Computed values

Hf2Rh3Y(101) surface (P4/mmm), 9.2 Å film | PET-OMat-S (machine-learned potential) | surface energy 1.72 J m-2
hexagonal sodium phosphide, neutral sodium vacancy (V_Na) (9-fold site), 24-atom cell, P-rich | PET-OMat-S (machine-learned potential) | defect formation enthalpy ΔH_f 0.68 eV
K3In2Br5 (I4/mmm), neutral In-on-K antisite (site 1 of 2), 30-atom cell, from the pure elements | PET-OMat-S (machine-learned potential) | defect formation enthalpy ΔH_f 2.21 eV
TiRh2Si (I4/mmm), neutral Ti-on-Si antisite, 32-atom cell, from the pure elements | r²SCAN | defect formation enthalpy ΔH_f 0.82 eV
NiRhSb2Ti2(11-20) surface (R3m), 10.5 Å film | r²SCAN | near-Fermi-level density of states (DOS, window half-width ≈ 0.2 eV) 0.259 states/eV per atom | spin polarisation of the electronic states near the Fermi level -28.67 % | largest local magnetic moment (spin contribution) 0.644 μB
MgO6Sc2Sn(10-10) surface (P-3m1), 8.7 Å film | HSEsol (remark: doubtful: it includes the strain energy of another functional's geometry) | surface energy 0.91 J m-2
barium tin oxide (BaSnO3) (C2/c), (010)-oriented surface, 10.4 Å film | BLYP | valence band maximum below the vacuum level 3.57 eV [experimental value: BaSnO3 (Pm-3m): ionisation energy 7.01 eV]
Rh2SrZn2 (I4/mmm) | PBEsol | bulk modulus 101 GPa
barium azide (BaN6) (P21/m), lanthanum incorporated on the barium sublattice (La_Ba), 1 in 4 | r²SCAN | substitutional energy 1.35 eV
Co6PdPtNi (Cm) | PET-OMat-S (machine-learned potential) | V/N 12.0 Å³/atom
D022 niobium trialuminide (I4/mmm) | MS-B86bl | near-Fermi-level density of states (DOS, window half-width ≈ 0.4 eV) 0.169 states/eV per atom
ordered MoS0.75Se0.75Te0.5 (Cm), neutral molybdenum vacancy (V_Mo) (site 1 of 4), 24-atom cell, from the pure elements | PET-OMat-S+D3(BJ) (machine-learned potential) | defect formation enthalpy ΔH_f 5.56 eV
BeCd2Te3 (Cmc21) | revM11 | computed energy gap 6.43 eV
RhTi2 (I4/mmm), lutetium incorporated on the titanium sublattice (Lu_Ti), 1 in 18 | r2SCAN+SOC | near-Fermi-level density of states (DOS, window half-width ≈ 0.4 eV) 0.652 states/eV per atom
VPt3Zn2 (P4/mmm) | vdW-DF3-opt1 | near-Fermi-level density of states (DOS, window half-width ≈ 0.2 eV) 0.521 states/eV per atom
BRbS2 (R-3c) | r²SCAN | formation energy per atom -1.05 eV atom⁻¹
zircon-type CrLuO4(110) surface, 7.4 Å film | r²SCAN | electron work function 5.20 eV
BeS3SeZn3 (R3m) | GLLB-SC | orientationally averaged effective hole mass (harmonic average) 0.501 m_e
FrRbSb3 (Fmmm), phosphorus incorporated on the antimony sublattice (P_Sb) (site 1 of 2), 1 in 18 | r²SCAN | a-axis lattice constant 9.515 Å | lattice constant b 11.20 Å | cell parameter along the c axis 17.80 Å | mean dopant-site bond length (CN = 2) 2.486 Å | atomic volume change ΔΩ/Ω_0 -1.674 %
Ge2Bi2S2Te3 (R3m), As substituting for Te (next to 3 Ge), 8.33% As | r2SCAN+rVV10 | computed largest spacing between adjacent energy levels near the Fermi level 0.430 eV | computed energy separation between the highest filled and lowest empty states 0.000 eV
SrCuGa2Al (I-4m2), (100) surface, 4.2 Å film | PBEsol | near-Fermi-level density of states (DOS, window half-width ≈ 0.2 eV) 0.676 states/eV per atom
ordered PbS0.75Se0.25 (Pmmm), arsenic incorporated on the selenium sublattice (As_Se), 1 in 4 | rVV10 | computed energy separation between the highest filled and lowest empty states 0.000 eV
BiPt9Sn2 (P4/mmm), neutral carbon in an interstitial position (C_i), 24-atom cell | PBEsol | near-Fermi-level density of states (DOS, window half-width ≈ 0.4 eV) 0.515 states/eV per atom
WC-type ZrSe (P-6m2) | r²SCAN | near-Fermi-level density of states (DOS, window half-width ≈ 0.4 eV) 0.149 states/eV per atom
AsLaORh (P4/nmm), neutral rhodium vacancy (V_Rh), 32-atom cell, from the pure elements | HSE06 (remark: doubtful: it includes the strain energy of another functional's geometry) | defect formation enthalpy ΔH_f 1.54 eV
ordered Hg0.25Zn0.75S0.75Se0.25 (R3m) | PET-MAD-S 1.6+D3(BJ) (machine-learned potential) | V/N 21.5 Å³/atom
Hf3C2Si (P63/mmc), neutral B interstitial, 36-atom cell | BEEF-vdW | near-Fermi-level density of states (DOS, window half-width ≈ 0.4 eV) 0.265 states/eV per atom
CuPt2 (P3m1), silver incorporated on the copper sublattice (Ag_Cu) (next to 3 Cu and 9 Pt), 1 in 12 | HSE06 | near-Fermi-level density of states (DOS, window half-width ≈ 0.4 eV) 0.513 states/eV per atom
WTiSiC3 (P3m1) | mBEEF (remark: doubtful: it includes the strain energy of another functional's geometry) | formation energy per atom 0.12 eV atom⁻¹
Al2Bi3Cd3GaTe3 (Cm) | HSE06 | computed energy gap 0.19 eV
AgCo3Pd2Sb6 (R-3) | PET-OMat-S (machine-learned potential) | formation energy per atom -0.20 eV atom⁻¹
ordered PbSnS0.5Se1.5 (P4mm) | PBEsol (remark: without LO-TO splitting) | ω_max(Γ) 165 cm^-1